Computed values

At the PBE+D3(BJ) level, a two-dimensional (2D) nanosheet of Al₂PbGeI₂ (space group P3m1) (1 monolayer) shows a formation enthalpy of -0.2 eV per atom. According to DFT-LDA, a sheet of Ge4STe2Se has a formation enthalpy of -0.1 eV per atom. At the GGA-PBEsol level, magnesium gold titanium germanide (MgAu₂TiGe₂) (space group R3m) shows a formation enthalpy of -0.4 eV per atom. According to GGA-PBE, NbSi₂C₃ (space group P3m1) (remark: doubtful: it includes the strain energy of another functional's geometry) has a formation enthalpy of 0.0 eV per atom. According to GGA-PBE, SrSnPb₂ intermetallic (space group P4/mmm) has a formation enthalpy of -0.4 eV per atom. According to AM05, AlGa₂As₂Sb (space group P1) has a formation enthalpy of -0.3 eV per atom. According to GGA-PBEsol, AlIn₃P₂As₂ (space group Pm) has a formation enthalpy of -0.3 eV per atom. According to GGA-PBE, a sheet of rhombohedral Bi2Se3 (space group R-3m) (1 layer) (remark: doubtful: it includes the strain energy of another functional's geometry) has a formation enthalpy of -0.4 eV per atom. At the revPBE level, hafnium zirconium nitride (HfZr₂N₄) (space group Imma) shows a formation enthalpy of -1.7 eV per atom. According to DFT-LDA, TiNbAl₆ intermetallic (space group Cmmm) has a formation enthalpy of -0.4 eV per atom. According to GGA-PBE, Ga₂AlBP₄ (space group Pm) has a formation enthalpy of -0.3 eV per atom. According to GGA-PBEsol, BVS₄ (space group I4̄) has a formation enthalpy of -0.4 eV per atom. At the r²SCAN+D3(BJ) level, TeSe5 (space group C2) (remark: doubtful: it includes the strain energy of another functional's geometry) shows a formation enthalpy of 0.0 eV per atom. According to GGA-PBE, a two-dimensional (2D) nanosheet of Sn₂PtS₃Se₃ (space group Cm) (1 monolayer) (remark: doubtful: it includes the strain energy of another functional's geometry) has a formation enthalpy of -0.3 eV per atom. At the MACE-MPA-0+D3(BJ) (machine-learned potential) level, hexagonal zinc telluride (space group P6₃mc) shows a formation enthalpy of -0.4 eV per atom. Experimentally, ZnTe (zincblende, F-43m) has a formation enthalpy of -119.2 kJ/mol (298 K). At the PET-OMAD-S (machine-learned potential) level, scandium aluminum arsenide (ScAlAs₂) (space group R3̄m) shows a formation enthalpy of -0.8 eV per atom. At the GGA-PBE level, strontium zirconium titanium oxide (Sr₂ZrTiO₆) (space group Fm3̄m) shows a formation enthalpy of -3.2 eV per atom. At the GGA-PBEsol level, YRe₂SiB (space group Cmcm) shows a formation enthalpy of -0.5 eV per atom. According to PET-OMAD-S+D3(BJ) (machine-learned potential), WMoSSe₃ (space group Pmn2₁) has a formation enthalpy of -0.7 eV per atom. At the GGA-PBE level, sodium chloride shows a formation enthalpy of -1.9 eV per atom. In the lab, it shows a formation enthalpy of -411.15 kJ/mol (298.15 K). According to MACE-MPA-0 (machine-learned potential), LaLuTaNbO₈ (space group P2) has a formation enthalpy of -3.3 eV per atom. According to GGA-PBE, MgPb₄SnSe₄S₂ (space group P2/m) has a formation enthalpy of -0.6 eV per atom. At the MACE-MPA-0 (machine-learned potential) level, lanthanum silver oxysulfide (space group P4/nmm) shows a formation enthalpy of -2.1 eV per atom. According to GGA-PBEsol, Nb2O5 (space group Pmmn) has a formation enthalpy of -2.8 eV per atom. In the lab, Nb2O5 (phase not stated) shows a formation enthalpy of -455.2 kcal/mol (298 K, combustion calorimetry).